Calculated properties

compound, functional, remark, substitutional O energy relative to the most stable O site there [eV], energy difference between interstitial O and the most stable state of O there [eV]
O diffusion along the Σ3(111)[11̄0] symmetric tilt GB in fcc Ir, RPBE, the same calculation in r2SCAN missed its lab check, 0.00, 0.45